Within DD-PBE0 on HSE06 geometries, a lithium atom occupying a zinc lattice site adjacent to a tin atom occupying a gallium lattice site in IGZO [P2/m] (Ga and Zn ordered in rows, charge +1, spin 1/2, about C1 symmetry, nucleus: Zn with 4 O at 1.92 to 1.97 Å, 2.57 Å from the atom with the most spin) (remark: the isotropic part lacks core polarization) is found to have an isotropic hyperfine coupling constant of ⁶⁷Zn of -14.6 MHz and a ⁶⁷Zn dipolar hyperfine coupling T (A∥ = a_iso + 2T) of 1.65 MHz.

Ge on Al's site next to Zn on Al's site in wurtzite AlN [P63mc] (charge +1, spin 1/2, about C1 symmetry, nucleus: Zn with 4 N at 1.95 to 2.22 Å, part of the defect, 2.22 Å from the atom with the most spin) was studied in DD-PBE0 on HSE06 geometries (remark: the isotropic part lacks core polarization), where its isotropic hyperfine coupling constant of ⁶⁷Zn equals -52.4 MHz and its ⁶⁷Zn dipolar hyperfine coupling T (A∥ = a_iso + 2T) equals 8.80 MHz.

Within DD-PBE0 on HSE06 geometries, Zn on Y's site in cubic Y2O3 [Ia-3] (charge +1, spin 1, on the Y site with 6 O at a mean 2.28 Å, about C2 symmetry, nucleus: Zn with 4 O at 2.00 to 2.17 Å, part of the defect, 2.8 Å from the atom with the most spin) (remark: a lower, rearranged state exists; the isotropic part lacks core polarization) is found to have an isotropic hyperfine coupling constant of ⁶⁷Zn of -12.2 MHz and a ⁶⁷Zn dipolar hyperfine coupling T (A∥ = a_iso + 2T) of -0.31 MHz.

Within r2SCAN on HSE06 geometries, a silicon atom occupying an aluminum lattice site adjacent to a zinc atom occupying an aluminum lattice site in alpha-alumina (charge -1, spin 1/2, about C1 symmetry, nucleus: Zn with 6 O at 1.92 to 2.20 Å, part of the defect, 3.48 Å from the atom with the most spin) (remark: this charge is never the stable one; the isotropic part lacks core polarization) is found to have an isotropic hyperfine coupling constant of ⁶⁷Zn of 9.49 MHz and a ⁶⁷Zn dipolar hyperfine coupling T (A∥ = a_iso + 2T) of 0.27 MHz.

A lithium atom occupying a zinc lattice site adjacent to a vacancy on the zinc sublattice in wurtzite zinc oxide [P63mc] (charge -1, spin 1, about C1 symmetry, nucleus: Zn with 4 O at 1.93 to 2.01 Å, 3.97 Å from the atom with the most spin) was studied in PBEsol on HSE06 geometries (remark: the isotropic part lacks core polarization), where its isotropic hyperfine coupling constant of ⁶⁷Zn equals -6.81 MHz and its ⁶⁷Zn dipolar hyperfine coupling T (A∥ = a_iso + 2T) equals 1.12 MHz.

A tantalum atom occupying a tin lattice site adjacent to a zinc atom occupying a tin lattice site in rutile tin dioxide [P42/mnm] (charge 0, spin 1/2, about Cs symmetry, nucleus: Zn with 5 O at 2.01 to 2.27 Å, part of the defect, 2.27 Å from the atom with the most spin) was studied in DD-PBE0 on HSE06 geometries (remark: the isotropic part lacks core polarization), where its isotropic hyperfine coupling constant of ⁶⁷Zn equals -5.01 MHz and its ⁶⁷Zn dipolar hyperfine coupling T (A∥ = a_iso + 2T) equals -0.19 MHz.

Within PBEsol on HSE06 geometries, zinc at a substitutional site adjacent to nickel in an interstitial position in c-silicon (charge -1, spin 1/2, about Cs symmetry, nucleus: Zn with 4 Si at 2.31 to 2.52 Å and 1 Ni at 2.38 Å, part of the defect, 2.38 Å from the atom with the most spin) (remark: the isotropic part lacks core polarization) is found to have an isotropic hyperfine coupling constant of ⁶⁷Zn of -0.65 MHz and a ⁶⁷Zn dipolar hyperfine coupling T (A∥ = a_iso + 2T) of 5.88 MHz.